Task: estimate the RPA+ on HSE06's orbitals result for Pt(i) migration in wurtzite GaN (neutral) (remark: this method missed its lab check).
Answer: E_mig (within the (0 0 1) plane) 1.15 eV

Q: What does r2SCAN meta-GGA give for the (001) facet of orthorhombic Ti3CO2 [Fddd, No. 70] (outermost layer a half-occupied layer of Ti2O2, subsurface Ti2CO)?
A: The surface energy is 2.05 J/m2.

Task: estimate the r²SCAN with HSE06 band edges result for vanadium replacing gallium in monoclinic Ga2Na2GeO6 [C2/m, No. 12] (under the most favorable growth conditions for the defect).
Answer: defect formation energy ΔH_D,q (q = +2, E_F = E_V) -3.67 eV, defect formation energy ΔH_D,q (q = +1, E_F = E_V) -2.22 eV, defect formation energy ΔH_D,q (q = 0, E_F = E_V) 0.41 eV and defect formation energy ΔH_D,q (q = -1, E_F = E_V) 5.07 eV

Task: estimate the r²SCAN+rVV10 with HSE06 band edges result for a titanium self-interstitial in tetragonal TiBa4Sb4 [P4_2/nmc, No. 137] (under the most favorable growth conditions for the defect).
Answer: defect formation energy ΔH_D,q (q = +4, E_F = E_V) 0.74 eV, defect formation energy ΔH_D,q (q = +3, E_F = E_V) 0.35 eV, defect formation energy ΔH_D,q (q = +2, E_F = E_V) 0.37 eV, defect formation energy ΔH_D,q (q = +1, E_F = E_V) 1.12 eV, defect formation energy ΔH_D,q (q = 0, E_F = E_V) 2.12 eV and defect formation energy ΔH_D,q (q = -1, E_F = E_V) 3.32 eV